DFT results

* tetragonal Al2 Zr3 (space group P4_2/mnm), crystal structure from r2SCAN: r²SCAN + Boltzmann transport with a constant mean free path (remark: not checked against measurements) relative resistivity change in a transverse magnetic field (orbital effect, averaged over three axes, B times mean free path of 100 T nm) 3.9 %, relative resistivity change in a transverse magnetic field (orbital effect, averaged over three axes, B times mean free path of 1000 T nm) 68 %, longitudinal orbital magnetoresistance Δρ/ρ at Bℓ = 100 T nm, averaged over three axes 1.9 %, longitudinal orbital magnetoresistance Δρ/ρ at Bℓ = 1000 T nm, averaged over three axes 23 %
* breakdown of Ru(PF2)2(PF3)2 already adsorbed on ruthenium (0001) into Ru(PF2)(PF3)2* and PF2*: rev-vdW-DF2 (remark: this method puts whole depositions too far uphill) ΔE_r (each adsorbed species calculated separately) 0.17 eV
* GaN (wurtzite, compensated vacancies, cation sites 2.08% vacant, N sites 2.08% vacant), supercell of Ga47N47, σ_ij = 0 for all components: hybrid DFT (HSE06) (remark: the same calculation in r2SCAN+rVV10 missed its lab check) electronic dielectric constant in the basal plane 5.13, extraordinary component of the high-frequency dielectric tensor, E ∥ c 5.22
* amorphous In-Ga-Zn-O (In:Ga:Zn = 1:3:6), H atom (of a hydroxyl; nearest O at 1.005 and 1.65 Å; its O has Ga at 1.86 Å (which has 4 O), Zn at 1.91 Å (4 O)) at interstitial H (charge +1; as a hydroxyl; nearest metals Zn at 2.4 Å, Ga at 2.5 Å, Zn at 2.6 Å, Zn at 2.8 Å and Zn at 2.9 Å): HSE06 on r²SCAN geometries (remark: such values missed their lab check, which had only other elements; a learned potential made the glass) nuclear quadrupole coupling constant C_Q of ²H 0.181 MHz, quadrupolar asymmetry 0.11
* gas-phase dissociative electron attachment e⁻ + InMe(iBu) → InMe + iBu⁻: B2GP-PLYP-D3(BJ)//ωB97X-D3(BJ) (remark: not checked against measurements) thermochemical threshold at 0 K 0.93 eV
* Al/Co-terminated (110) face of CoAl with one copper atom substituted at a top-layer aluminum site: rev-vdW-DF2 Δz of Cu from the topmost clean-surface atoms (positive outward) -0.06 angstrom, off-center displacement of Cu 0.06 angstrom, Cu–Co nearest-neighbour distance 2.47 angstrom, Cu–Al nearest-neighbour distance 2.78 angstrom, Cu Bader charge -0.16 e, maximum displacement of the host atoms 0.06 angstrom
* GaEt3 adsorbed on hydroxylated bixbyite In2O3(111), with 3.4 bridging OH per nm², adsorbed without dissociation, 0.56/nm²: r²SCAN+rVV10 (remark: at best metastable, as a reacted form is lower in r2SCAN+rVV10) closest bonding distance of adsorbate Ga to surface O 2.05 angstrom, largest change in Ga–C bond distance upon adsorption 0.062 angstrom
* wurtzite AlN with B on 8.33% of the cation sites, with the dopants filling whole columns along c, stress-free, Al44B4N48 cell, single domain: hybrid DFT (HSE06) (remark: not checked against measurements) C11 425 GPa, C12 146 GPa, C13 116 GPa, C33 391 GPa, C44 130 GPa
* orthorhombic Cu1 Sc1 Si1 (space group Pnma), relaxed using the r2SCAN functional, b the shortest axis and c the longest: hybrid DFT (HSE06) ρ₀λ product along a (constant mean free path approximation) 71.4 ×10⁻¹⁶ Ω m², ρλ along the b axis at constant λ 38.5 ×10⁻¹⁶ Ω m², ρ₀λ product along c (constant mean free path approximation) 37.9 ×10⁻¹⁶ Ω m², ratio λ/⟨σ⟩ of mean free path to direction-averaged conductivity (constant λ) 45.2 ×10⁻¹⁶ Ω m²
* Al-terminated θ-CuAl2(110) with 8.0 H atoms per nm², deposited at random and annealed, mean of 2 samples, cut with its top layer 1.35 Å above the next (Al) layer, termination variant 1, 163 Å² surface cell: PBEsol + Boltzmann transport (remark: the same calculation in r2SCAN missed its lab check on pure metals) fraction of drift momentum lost in surface scattering, 1 - p (0 if specular) 0.807, Δρ·d per surface, thick-film limit, averaged over current directions 10.07 μΩ cm nm, Δρ·d per surface, thick-film limit, I ∥ [001] 9.30 μΩ cm nm, Δρ·d per surface, thick-film limit, I ∥ [1-10] 10.84 μΩ cm nm
* oxygen vacancy in amorphous mixed In–Zn oxide, metal ratio In:Zn = 1:2, Δμ = 0 relative to ½O2, E_F = CBM, sample 2 with 156 atoms: HISS (remark: a learned potential made the glass; not checked against measurements; corrected for the glass's own relaxation) sum of the lowest formation energy and the long-range migration barrier, charge +2 3.68 eV
* Σ5 (210)[001] symmetric tilt grain boundary in diamond-cubic Si: hybrid DFT (HSE06) (remark: not checked against measurements) grain-boundary energy, γ_GB 0.404 J/m2